First-principles data

otherwise clean GaAs(001)-β2(2×4), reaction Ga(CH3)2* → GaCH3* + CH3(g) (desorption of a radical) at a surface As atom at the trench's edge, 2.55 nm² cell
functional: rev-vdW-DF2//r²SCAN+rVV10
remark: not checked against measurements; includes a rearrangement of the surface
desorption energy, ΔE_des: 2.94 eV